With DFT-r2SCAN, we obtain for TiNbAlN in P-6m2, hexagonal a ρ of 5.560 g/cm3, a ⟨d_NN⟩ of 2.288 Å, a lattice constant a of 3.002 Å, a lattice parameter c of 13.91 Å and a Nb-site bond length averaged over the 3 nearest neighbours of 2.191 Å.

With DFT-r2SCAN, we obtain for Zr4N3 in R-3m, rhombohedral a ρ of 6.959 g/cm3, a ⟨d_NN⟩ of 2.284 Å, a lattice constant a of 3.263 Å, a lattice parameter c of 31.59 Å and a Zr-site bond distance averaged over the first neighbor shell of 2.294 Å.

With DFT-r2SCAN, we obtain for YPt6B2 in P6/mmm a ρ of 14.46 g/cm3, a ⟨d_NN⟩ of 2.237 Å, a lattice constant a of 5.549 Å, a lattice parameter c of 5.516 Å and an Y-site bond length averaged over the 12 nearest neighbours of 3.086 Å.

Calculations on Hf2Pt2Se7Te in P3m1, trigonal with r2SCAN+rVV10 yield a ρ of 8.180 g/cm3, a ⟨d_NN⟩ of 2.611 Å, a lattice constant a of 3.770 Å, a lattice parameter c of 23.54 Å and a Hf-site bond length averaged over the 6 nearest neighbours of 2.673 Å.

Calculations on InAl3B2Sb6 in P3m1, trigonal with DFT-r2SCAN yield a ρ of 4.962 g/cm3, a ⟨d_NN⟩ of 2.513 Å, a lattice constant a of 4.168 Å, a lattice parameter c of 21.09 Å and a Sb-site bond distance averaged over the first neighbor shell of 2.572 Å.

With DFT-r2SCAN, we obtain for YAuAg in Cmcm, orthorhombic a ρ of 10.14 g/cm3, a ⟨d_NN⟩ of 2.918 Å, a lattice constant a of 4.574 Å, a lattice parameter b of 9.754 Å, a lattice parameter c of 5.779 Å and an Au-site bond length averaged over the 9 nearest neighbours of 2.956 Å.

Calculations on Be2Cd2S3Te in R3m, rhombohedral with DFT-r2SCAN yield a ρ of 4.425 g/cm3, a ⟨d_NN⟩ of 2.345 Å, a lattice constant a of 3.932 Å, a lattice parameter c of 39.24 Å and a Be-site bond length averaged over the 4 nearest neighbours of 2.352 Å.

With DFT-r2SCAN, we obtain for K4SSe in P4/mmm a ρ of 2.067 g/cm3, a ⟨d_NN⟩ of 3.247 Å, a lattice constant a of 5.333 Å, a lattice parameter c of 7.553 Å and a K-site bond length averaged over the 10 nearest neighbours of 3.571 Å.

Calculations on Mg2Cd3ZnSe6 in P-4m2 with DFT-r2SCAN yield a ρ of 4.761 g/cm3, a ⟨d_NN⟩ of 2.570 Å, a lattice constant a of 4.232 Å, a lattice parameter c of 18.01 Å and a Se-site bond length averaged over the 4 nearest neighbours of 2.596 Å.

With DFT-r2SCAN, we obtain for MgInGaHfO6 in R3 a ρ of 7.127 g/cm3, a ⟨d_NN⟩ of 2.016 Å, a lattice constant a of 5.266 Å, a lattice parameter c of 14.06 Å, an average distance between Ga and its 6 nearest neighbours of 2.017 Å and an average distance between In and its 6 nearest neighbours of 2.204 Å.

With DFT-r2SCAN, we obtain for BaAgZnIn in R3m, rhombohedral a ρ of 6.221 g/cm3, a ⟨d_NN⟩ of 2.947 Å, a lattice constant a of 4.650 Å, a lattice parameter c of 18.19 Å and an Ag-site bond length averaged over the 6 nearest neighbours of 2.795 Å.

Calculations on AgInSeTe in R3m, rhombohedral with DFT-r2SCAN yield a ρ of 5.733 g/cm3, a ⟨d_NN⟩ of 2.632 Å, a lattice constant a of 4.468 Å, a lattice parameter c of 21.58 Å and an Ag-site bond length averaged over the 3 nearest neighbours of 2.613 Å.

With DFT-r2SCAN, we obtain for ZnSe in Pmmn, orthorhombic a ρ of 4.867 g/cm3, a ⟨d_NN⟩ of 2.437 Å, a lattice constant a of 4.006 Å, a lattice parameter b of 12.39 Å, a lattice parameter c of 5.954 Å and a Zn-site bond length averaged over the 4 nearest neighbours of 2.463 Å. Experiment gives ZnSe (zincblende, F-43m) a density of 5.27 g/cm³.

Calculations on Al5As2Sb3 in R3m, rhombohedral with DFT-r2SCAN yield a ρ of 4.033 g/cm3, a ⟨d_NN⟩ of 2.546 Å, a lattice constant a of 4.227 Å, a lattice parameter c of 51.88 Å and an Al-site bond length averaged over the 4 nearest neighbours of 2.592 Å.

Calculations on MnSiO3 in R-3 with DFT-r2SCAN yield a ρ of 4.606 g/cm3, a ⟨d_NN⟩ of 1.830 Å, a lattice constant a of 4.777 Å, a lattice parameter c of 14.34 Å and a Si-site bond length averaged over the 6 nearest neighbours of 1.795 Å. In experiments on MnSiO3 (rhodonite, P-1), the density is 3.7 g/cm³ (single crystal, natural gem crystal).

Calculations on Fe4As3PTe4 in P1, triclinic with DFT-HSE06 yield a ρ of 7.921 g/cm3, a ⟨d_NN⟩ of 2.367 Å, a lattice constant a of 6.068 Å, a lattice parameter b of 6.115 Å, a lattice parameter c of 6.132 Å and an average distance between P and its 3 nearest neighbours of 2.248 Å.

With r2SCAN+rVV10, we obtain for SnTi2S6 in C2/m, monoclinic a ρ of 3.542 g/cm3, a ⟨d_NN⟩ of 2.415 Å, a lattice constant a of 12.03 Å, a lattice parameter b of 3.503 Å, a lattice parameter c of 10.06 Å and a lattice parameter β (conventional cell) of 115.9 degrees.

With DFT-PBEsol, we obtain for Ag2AlBTeSe3 in P1, triclinic a ρ of 5.747 g/cm3, a ⟨d_NN⟩ of 2.272 Å, a lattice constant a of 5.751 Å, a lattice parameter b of 5.959 Å, a lattice parameter c of 6.554 Å and a mean nearest-neighbor distance d_NN(Se) of 2.070 Å.

Calculations on BaZn2GeSn in I4mm, tetragonal with DFT-r2SCAN yield a ρ of 6.416 g/cm3, a ⟨d_NN⟩ of 2.841 Å, a lattice constant a of 4.679 Å, a lattice parameter c of 10.86 Å and a Ge-site bond length averaged over the 5 nearest neighbours of 2.672 Å.

With DFT-PBEsol, we obtain for Ba6Na2CdIn3 in Immm, orthorhombic a ρ of 4.814 g/cm3, a ⟨d_NN⟩ of 3.604 Å, a lattice constant a of 5.983 Å, a lattice parameter b of 8.516 Å, a lattice parameter c of 17.96 Å and an average distance between Cd and its 8 nearest neighbours of 3.570 Å.

Calculations on Ti3GeO8 in C222, orthorhombic with DFT-r2SCAN yield a ρ of 4.238 g/cm3, a ⟨d_NN⟩ of 1.909 Å, a lattice constant a of 5.307 Å, a lattice parameter b of 9.580 Å, a lattice parameter c of 5.306 Å and an average distance between Ti and its 6 nearest neighbours of 1.954 Å.

With DFT-r2SCAN, we obtain for Cs2TiI2Br4 in I4/mmm, tetragonal a ρ of 4.266 g/cm3, a ⟨d_NN⟩ of 2.890 Å, a lattice constant a of 7.940 Å, a lattice parameter c of 10.96 Å and a mean nearest-neighbor distance d_NN(I) of 2.789 Å.

With DFT-r2SCAN, we obtain for Sr2PbS3 in P-3m1, trigonal a ρ of 4.832 g/cm3, a ⟨d_NN⟩ of 3.010 Å, a lattice constant a of 4.263 Å, a lattice parameter c of 10.45 Å and a Sr-site bond length averaged over the 6 nearest neighbours of 3.012 Å.

Calculations on Ga2AlAsSb2 in Imm2, orthorhombic with DFT-r2SCAN yield a ρ of 5.007 g/cm3, a ⟨d_NN⟩ of 2.530 Å, a lattice constant a of 4.232 Å, a lattice parameter b of 12.70 Å, a lattice parameter c of 5.983 Å and an As-site bond length averaged over the 4 nearest neighbours of 2.487 Å.